First-principles data

compound; case; theory; mean Z* of N normal to the c axis [e]; mean c-axis Born effective charge of N [e]
wurtzite-structure GaN containing 4.17 at.% calcium and 4.17 at.% tin relative to total cations; zero stress, one Ga₄₄Ca₂Sn₂N₄₈ special quasirandom structure (SQS); r2SCAN+rVV10; -2.65; -2.79